- silver indium tin chloride Ag₂InSnCl₈ in P2/m: r2SCAN+rVV10 N(E_F) including spin-orbit coupling 0.27 per eV per atom
- strontium gold zinc silicide Sr₂Au₄ZnSi₃ in P-4m2: DFT-r2SCAN N(E_F) including spin-orbit coupling 0.40 per eV per atom
- Pd8Bi4S in Pmm2: DFT-r2SCAN N(E_F) including spin-orbit coupling 0.52 per eV per atom
- La5PdTe2 in Pbam: r2SCAN+rVV10 N(E_F) including spin-orbit coupling 1.20 per eV per atom
- In₆Sn₂Bi intermetallic in C2/c: DFT-r2SCAN N(E_F) including spin-orbit coupling 0.44 per eV per atom
- Sr2GaSnAs in P21/m: r2SCAN+rVV10 N(E_F) including spin-orbit coupling 0.03 per eV per atom
- TaBe intermetallic in Cmcm: DFT-r2SCAN N(E_F) including spin-orbit coupling 0.61 per eV per atom, cohesive energy with SOC 5.87 eV atom⁻¹
- Ti6AlSn in P-6m2: DFT-r2SCAN N(E_F) including spin-orbit coupling 0.66 per eV per atom
- thallium scandium hafnium telluride Tl₃Sc₃HfTe₈ in R-3m: r2SCAN+rVV10 N(E_F) including spin-orbit coupling 0.012 per eV per atom
- SrSn₃ intermetallic in P4mm: DFT-r2SCAN N(E_F) including spin-orbit coupling 0.23 per eV per atom
- barium hafnium nitride BaHf₃N₄ in P6₃/mmc: DFT-r2SCAN N(E_F) including spin-orbit coupling 0.26 per eV per atom
- tantalum niobium gallium carbide Ta₂Nb₄Ga₃C₃ in C2/c: DFT-r2SCAN N(E_F) including spin-orbit coupling 0.42 per eV per atom
- HfNb₂Ga₄ intermetallic in I4/mmm: DFT-r2SCAN N(E_F) including spin-orbit coupling 0.22 per eV per atom
- La4SnSb2Te in I-4m2: r2SCAN+rVV10 N(E_F) including spin-orbit coupling 0.15 per eV per atom
- CaLaPtZn in Amm2: DFT-r2SCAN N(E_F) including spin-orbit coupling 0.58 per eV per atom, cohesive energy with SOC 3.89 eV atom⁻¹
- magnesium platinum antimonide MgPt₉Sb₂ in P4/mmm: DFT-r2SCAN N(E_F) including spin-orbit coupling 0.42 per eV per atom
- Y₆AsTe₃S₂ in C2/m: r2SCAN+rVV10 N(E_F) including spin-orbit coupling 0.31 per eV per atom
- Sc₅Pt₃ intermetallic in P6₃/mcm: DFT-r2SCAN N(E_F) including spin-orbit coupling 0.90 per eV per atom, cohesive energy with SOC 5.52 eV atom⁻¹
- uranium iron silicide U₂Fe₃Si₅ in Ibam: DFT-r2SCAN N(E_F) including spin-orbit coupling 0.66 per eV per atom
- Tl3Mo10O30 in C2/m: r2SCAN+U N(E_F) including spin-orbit coupling 0.013 per eV per atom
- Co₂NiPt intermetallic in I-4m2: DFT-r2SCAN N(E_F) including spin-orbit coupling 0.72 per eV per atom, cohesive energy with SOC 4.83 eV atom⁻¹
- La3RhSn3 in C2/m: DFT-r2SCAN N(E_F) including spin-orbit coupling 0.60 per eV per atom
- Co₂Rh₅Ir₂ intermetallic in C2/m: DFT-r2SCAN N(E_F) including spin-orbit coupling 1.06 per eV per atom, cohesive energy with SOC 5.35 eV atom⁻¹
- SrAuIn₃ intermetallic in I4mm: DFT-r2SCAN N(E_F) including spin-orbit coupling 0.37 per eV per atom